crystal; system; functional; remark; intrinsic coercive field from the maximum slope of the switching path, forward [MV/cm]; homogeneous-switching coercive field from the path's steepest slope, backward [MV/cm]
Sc-doped polar orthorhombic ZrO2 (Pca2₁) with Sc on 6.25% of cation sites and charge-compensating vacancies on 1.56% of O sites; (111) film at +3% biaxial strain, one quasi-random Zr30Sc2O63 cell, uniform polarization reversal with oxygen crossing the cation planes, through Pbcm; r²SCAN; "the same calculation in r2SCAN+rVV10 missed its lab check; the polar phase is strongly distorted; real films switch at far lower fields"; 16.1; 16.4
polar orthorhombic (Pca21) Hf0.5Zr0.5O2 with Ti on 6.25% of the cation sites; stress-free, one quasi-random Hf15Zr15Ti2O64 cell, uniform polarization reversal through the tetragonal structure; LDA; "the same calculation in r2SCAN+rVV10 missed its lab check; real films switch at far lower fields"; 12.8; 14.2
polar orthorhombic (Pca21) Hf0.5Zr0.5O2 with Ge on 6.25% of the cation sites; (001) film at -3% biaxial strain, one quasi-random Hf15Zr15Ge2O64 cell, uniform polarization reversal through the tetragonal structure; GGA-PBEsol; "the same calculation in r2SCAN+rVV10 missed its lab check; real films switch at far lower fields"; 13.4; 13.6
Mg-doped polar orthorhombic HfO2 (Pca2₁) with Mg on 3.12% of cation sites and charge-compensating vacancies on 1.56% of O sites; (001) film at +1% biaxial strain, one quasi-random Hf31MgO63 cell, uniform polarization reversal with oxygen crossing the cation planes, through Pbcm; GGA-PBEsol; "the same calculation in r2SCAN+rVV10 missed its lab check; real films switch at far lower fields"; 17.4; 17.4